First-principles data

With HSEsol, we obtain for triclinic Ca$_{2}$AlCoO$_{5}$ (space group No. 1) (remark: not the ground state) a theoretical band gap of 2.46 eV.
With DFT (PBEsol), we obtain for cubic Ba$_{2}$CdSbO$_{6}$ (space group No. 225) a lowest optical phonon frequency at Γ (imaginary shown as negative) of -72.51 cm⁻¹.
With DFT (PBEsol), we obtain for orthorhombic KSrI$_{3}$ (space group No. 63) a volume per atom of 42.2 Å^3/atom.
With DFT (PBEsol), we obtain for Ga3PSb2 (space group P3m1) an enthalpy of formation of -0.14 eV/atom.
Calculations on monoclinic AgCuAl$_{2}$ (space group No. 8) with DFT (PBEsol) yield a bulk modulus of 111 GPa.
Calculations on tetragonal Y$_{6}$AlSn (space group No. 123) with optB88-vdW yield an enthalpy of formation of -0.34 eV/atom.
Calculations on NbCdGa2 (space group P4/mmm) with hybrid DFT (HSE06) (remark: without LO-TO splitting) yield a highest Γ-point phonon frequency of 210 cm⁻¹.
Calculations on PbCdSn2Sb4 (space group I-4) (-0.8% biaxial strain in the (001) plane) with rev-vdW-DF2 yield a mean density of states in a window of roughly ±0.2 eV centred on E$_{F}$ of 0.420 states/eV per atom.
With BEEF-vdW, we obtain for rhombohedral Ta$_{2}$W$_{4}$Mo (space group No. 166) (+1.6% [0001] uniaxial strain) a volume per atom of 16.7 Å^3/atom.
Calculations on orthorhombic Co$_{2}$N (space group No. 58) with DFT (PBEsol) yield a mean density of states in a window of roughly ±0.2 eV centred on E$_{F}$ of 0.876 states/eV per atom.
Calculations on cubic Ni$_{2}$In (space group No. 227) with DFT (r2SCAN) yield a mean density of states in a window of roughly ±0.2 eV centred on E$_{F}$ of 1.204 states/eV per atom, an unscreened plasma energy averaged over polarisation directions of 4.325 eV and a ρ$_{0λ}$ averaged over transport directions of 7.830 10⁻¹⁶ Ω m².
With DFT (PBEsol), we obtain for orthorhombic Al$_{4}$P$_{3}$Sb (space group No. 38) (+2% [100] uniaxial strain) an a-axis lattice constant of 4.062 Å, a lattice parameter b of 7.976 Å, a cell length c of 11.16 Å, a calculated density of 2.963 g/cc, an average distance from each atom to its closest neighbor of 2.407 Å and a d$_{min}$(Sb–first shell) of 2.565 Å.
Calculations on tetragonal YAgSe$_{2}$ (space group No. 113) with DFT (PBEsol) (remark: doubtful) yield a relative permittivity ε$_{r}$ (electronic contribution, averaged over directions) of 9.606 and an orientationally averaged refractive index in the long-wavelength limit of 3.099.
With DFT (LDA), we obtain for calcite CaCO$_{3}$ ((10$\bar{1}$0)-plane biaxial strain: +0.75%) a ΔE vs. the undeformed cell of 0.469 meV/atom and an average of the two in-plane principal stresses (tension taken as positive) of 0.852 GPa.
With DFT (PBEsol), we obtain for monoclinic YAlSi$_{2}$O$_{7}$ (space group No. 5) a volume per atom of 10.9 Å^3/atom.
Calculations on tetragonal VGa$_{3}$ (space group No. 139) with SevenNet-0 (machine-learned potential) yield a Hill shear modulus of 19.25 GPa, an aggregate Young's modulus Y (VRH) of 54.70 GPa, a C11 of 131.0 GPa, a C12 of 127.4 GPa, a C13 of 86.32 GPa and a C33 of 171.9 GPa.
With DFT (r2SCAN), we obtain for AgIn3P2Se2 (space group P-4m2) an a-axis lattice constant of 4.195 Å, a cell length c of 12.23 Å, a calculated density of 5.187 g/cc and an average distance from each atom to its closest neighbor of 2.584 Å.
Calculations on monoclinic AlNbO$_{4}$ with DFT (r2SCAN) yield an average bond length from Al to its 6 closest atoms of 1.910 Å.
With DFT (PBEsol), we obtain for monoclinic LiVF$_{6}$ (space group No. 12) (-1.2% [001] uniaxial strain) a ΔE vs. the undeformed cell of 0.135 meV/atom and a σ (uniaxial, tension positive) of -0.240 GPa.
With optB86b-vdW, we obtain for Sr2Fe2OS2Cl2 (space group I4/mmm) (+2% uniaxial strain along [001], other dimensions held) a net spin moment of 0.89 μB per atom.
With GLLB-SC, we obtain for monoclinic Al$_{2}$S$_{3}$ (space group No. 12) ((001)-plane biaxial strain: -1%) a theoretical band gap of 4.26 eV. As measured, unstrained Al2S3 (α, P61) has a band gap of 4.1 eV (300 K).
With hybrid DFT (HSE06), we obtain for Ca6S5Te (space group C2/m) a theoretical direct band gap of 3.470 eV.
With DFT (r2SCAN), we obtain for rhombohedral YSc$_{2}$In$_{2}$N$_{5}$ (space group No. 166) ((0001)-plane biaxial strain: -0.75%) a ΔE vs. the undeformed cell of 2.125 meV/atom and an average of the two in-plane principal stresses (tension taken as positive) of -3.336 GPa.
With HSEsol, we obtain for monoclinic Al$_{4}$AsSbBi$_{2}$ (space group No. 10) (at a pressure of 2 GPa) a theoretical band gap of 0.00 eV.